Computed values

When CH₃C(CH₃)N* + O* -> CH₃C(CH₂)N* + OH* on Mo (110) is calculated with optB88-vdW//rev-vdW-DF2 (remark: not checked against measurements), the ΔE_rxn (species adsorbed separately) is 0.56 eV.

When the reaction HfCpCl3 → Hf(C5H5)Cl2* + Cl* (HfCpCl3 = trichloro(cyclopentadienyl)hafnium) at a full inhibitor layer of aniline (bound by aniline → C6H6N* + ½ H2; 1.9 per nm²), less one molecule per cell, on clean Ru(0001) (1.57 nm² surface unit cell) is calculated with optB88-vdW//r2SCAN+rVV10 (remark: not checked against measurements), the ΔE, separated reactants → adsorbed products is -2.56 eV.